Computed values

crystal & space group & system & theory & remark & result \\
\hline
C$_{20}$H$_{26}$O$_{16}$Zn$_{2}$ & P$\bar{1}$, no. 2 & holes & r²SCAN + SOC & The holes are so heavy that they may hop rather than move in bands, which the calculation assumes & maximum S²σ/τ at 300 K 6.0 ×10¹⁰ W/(m K² s); maximum S²σ/τ at 600 K 6.1 ×10¹⁰ W/(m K² s); maximum S²σ/τ at 900 K 5.4 ×10¹⁰ W/(m K² s) \\
Zr$_{3}$Ni$_{3}$Sb$_{4}$ & I$\bar{4}$3d, no. 220 & holes & HSE06 + SOC & - & maximum S²σ/τ at 300 K 19 ×10¹⁰ W/(m K² s); maximum S²σ/τ at 600 K 38 ×10¹⁰ W/(m K² s); maximum S²σ/τ at 900 K 46 ×10¹⁰ W/(m K² s) \\
LiErS$_{2}$ & R$\bar{3}$m, no. 166 & electrons & r²SCAN + SOC & - & maximum S²σ/τ at 300 K 12 ×10¹⁰ W/(m K² s); maximum S²σ/τ at 600 K 32 ×10¹⁰ W/(m K² s); maximum S²σ/τ at 900 K 57 ×10¹⁰ W/(m K² s) \\
In$_{4}$S$_{3}$ & Pnnm, no. 58 & electrons & HSE06 + SOC & - & (PF/τ)_max (300 K, abs(S) ≥ 100 μV/K) 2.4 ×10¹⁰ W/(m K² s); (PF/τ)_max (600 K, abs(S) ≥ 100 μV/K) 18 ×10¹⁰ W/(m K² s) \\